Simulation summary

Task: estimate the HSE result for KRuF6 (R-3m).
Answer: high-frequency dielectric constant ε∞ 2.31, refractive index (RI) 1.52, Δn 0.029, electronic zero-frequency reflectivity R(0) 0.043 and electronic polarizability volume 8.66 Å³ per formula unit

Q: What does HSE give for orthorhombic trithallium lead pentabromide (P212121, no. 19)?
A: The high-frequency dielectric constant ε∞ is 5.11, the refractive index (RI) is 2.26, the Δn is 0.019, the electronic zero-frequency reflectivity R(0) is 0.149 and the electronic polarizability volume is 40.1 Å³ per formula unit.

Q: What does HSE give for monoclinic CaTi2WO8 (C2/m, no. 12)?
A: The high-frequency dielectric constant ε∞ is 4.96, the refractive index (RI) is 2.23, the Δn is 0.195, the electronic zero-frequency reflectivity R(0) is 0.145 and the electronic polarizability volume is 19.6 Å³ per formula unit.

Task: estimate the HSE result for orthorhombic LGSe.
Answer: high-frequency dielectric constant ε∞ 5.15, refractive index (RI) 2.27, Δn 0.052, electronic zero-frequency reflectivity R(0) 0.151 and electronic polarizability volume 13.0 Å³ per formula unit

Q: What does HSE give for monoclinic La2N2S (C2/c, no. 15)?
A: The high-frequency dielectric constant ε∞ is 7.74, the refractive index (RI) is 2.78, the Δn is 0.181, the electronic zero-frequency reflectivity R(0) is 0.222 and the electronic polarizability volume is 15.8 Å³ per formula unit.

Experimentally, Fe2TiO5 (Cmcm) has a refractive index of 2.39 (pseudobrookite, at 589 nm).
Task: estimate the r2SCAN+U and HSE06 result for pseudobrookite ferric titanate.
Answer: high-frequency dielectric constant ε∞ 5.16, ionic permittivity 17.2, refractive index (RI) 2.27, Δn 0.044, electronic zero-frequency reflectivity R(0) 0.151 and electronic polarizability volume 12.7 Å³ per formula unit

Task: estimate the r²SCAN result for tetragonal CuBe2GaSe4 (I-42m, no. 121).
Answer: high-frequency dielectric constant ε∞ 6.97, ionic permittivity 2.25, refractive index (RI) 2.64, Δn 0.015, electronic zero-frequency reflectivity R(0) 0.203 and electronic polarizability volume 24.7 Å³ per formula unit

Q: What does HSE give for monoclinic BiGaTe (Cm, no. 8)?
A: The high-frequency dielectric constant ε∞ is 9.52, the refractive index (RI) is 3.09, the Δn is 0.475, the electronic zero-frequency reflectivity R(0) is 0.261 and the electronic polarizability volume is 18.5 Å³ per formula unit.

Q: What does HSE give for cubic lanthanum chromium oxide?
A: The high-frequency dielectric constant ε∞ is 5.16, the refractive index (RI) is 2.27, the Δn is 0.000, the electronic zero-frequency reflectivity R(0) is 0.151 and the electronic polarizability volume is 8.07 Å³ per formula unit.

In the lab, V2O5 (Pmmn) shows an electronic permittivity of 4 and a refractive index of 2.42.
Q: What does HSE give for orthorhombic vanadium(V) oxide (Cmcm, no. 63)?
A: The high-frequency dielectric constant ε∞ is 3.93, the refractive index (RI) is 1.98, the Δn is 0.468, the electronic zero-frequency reflectivity R(0) is 0.109 and the electronic polarizability volume is 11.5 Å³ per formula unit.

Task: estimate the r²SCAN result for monoclinic calcium amide (P21/c, no. 14).
Answer: high-frequency dielectric constant ε∞ 2.83, ionic permittivity 5.21, refractive index (RI) 1.68, Δn 0.023, electronic zero-frequency reflectivity R(0) 0.065 and electronic polarizability volume 6.08 Å³ per formula unit

Q: What does HSE give for monoclinic Ba6TeSe5 (C2/m, no. 12)?
A: The high-frequency dielectric constant ε∞ is 4.78, the refractive index (RI) is 2.19, the Δn is 0.005, the electronic zero-frequency reflectivity R(0) is 0.139 and the electronic polarizability volume is 59.5 Å³ per formula unit.

Q: What does HSE give for BiMn2O2(AsO4) (Pnma)?
A: The high-frequency dielectric constant ε∞ is 3.76, the refractive index (RI) is 1.94, the Δn is 0.121, the electronic zero-frequency reflectivity R(0) is 0.102 and the electronic polarizability volume is 16.0 Å³ per formula unit.

Q: What does r2SCAN and r2SCAN+rVV10 give for RbCu2Br3 (Cmcm)?
A: The high-frequency dielectric constant ε∞ is 3.59, the refractive index (RI) is 1.89, the Δn is 0.065, the electronic zero-frequency reflectivity R(0) is 0.096, the electronic polarizability volume is 18.0 Å³ per formula unit and the largest ωLO among the polar modes is 222 cm-1.

Q: What does r²SCAN give for trigonal BiB2O4F (P32, no. 145)?
A: The high-frequency dielectric constant ε∞ is 3.62, the ionic permittivity is 10.4, the refractive index (RI) is 1.90, the Δn is 0.032, the electronic zero-frequency reflectivity R(0) is 0.097 and the electronic polarizability volume is 9.40 Å³ per formula unit.

Task: estimate the HSE result for RbGaH2AsO4F3 (C2/c).
Answer: high-frequency dielectric constant ε∞ 2.25, refractive index (RI) 1.50, Δn 0.054, electronic zero-frequency reflectivity R(0) 0.040 and electronic polarizability volume 11.3 Å³ per formula unit

Task: estimate the HSE result for monoclinic diselenium pentoxide (P21/c, no. 14).
Answer: high-frequency dielectric constant ε∞ 3.22, refractive index (RI) 1.80, Δn 0.298, electronic zero-frequency reflectivity R(0) 0.081 and electronic polarizability volume 10.8 Å³ per formula unit

Q: What does HSE give for orthorhombic gallium antimonate (Cmmm, no. 65)?
A: The high-frequency dielectric constant ε∞ is 3.90, the refractive index (RI) is 1.97, the Δn is 0.141, the electronic zero-frequency reflectivity R(0) is 0.107 and the electronic polarizability volume is 7.58 Å³ per formula unit.

Q: What does r2SCAN and r2SCAN+rVV10 give for orthorhombic CuVO4 (Imma, no. 74)?
A: The high-frequency dielectric constant ε∞ is 8.82, the refractive index (RI) is 2.97, the Δn is 1.466, the electronic zero-frequency reflectivity R(0) is 0.246, the electronic polarizability volume is 11.0 Å³ per formula unit and the largest ωLO among the polar modes is 921 cm-1.

Q: What does r2SCAN+U and PBEsol+U give for orthorhombic ZnNiSnO4 (Imma, no. 74)?
A: The high-frequency dielectric constant ε∞ is 4.57, the ionic permittivity is 5.52, the refractive index (RI) is 2.14, the Δn is 0.066, the electronic zero-frequency reflectivity R(0) is 0.131 and the electronic polarizability volume is 10.3 Å³ per formula unit.

Task: estimate the HSE result for rhombohedral Cs3(B12H12)Br (R-3m, no. 166).
Answer: high-frequency dielectric constant ε∞ 2.83, refractive index (RI) 1.68, Δn 0.002, electronic zero-frequency reflectivity R(0) 0.065 and electronic polarizability volume 34.0 Å³ per formula unit

Q: What does r²SCAN give for CaGeO3 perovskite (Pnma)?
A: The high-frequency dielectric constant ε∞ is 4.08, the ionic permittivity is 14.0, the refractive index (RI) is 2.02, the Δn is 0.008, the electronic zero-frequency reflectivity R(0) is 0.114 and the electronic polarizability volume is 6.26 Å³ per formula unit.

Task: estimate the r²SCAN result for NdMoBO6 (P21/c).
Answer: high-frequency dielectric constant ε∞ 3.85, ionic permittivity 9.23, refractive index (RI) 1.96, Δn 0.046, electronic zero-frequency reflectivity R(0) 0.105 and electronic polarizability volume 13.1 Å³ per formula unit

Q: What does HSE give for cubic Zn4P6ON12 (I-43m, no. 217)?
A: The high-frequency dielectric constant ε∞ is 3.95, the refractive index (RI) is 1.99, the Δn is 0.000, the electronic zero-frequency reflectivity R(0) is 0.109 and the electronic polarizability volume is 30.6 Å³ per formula unit.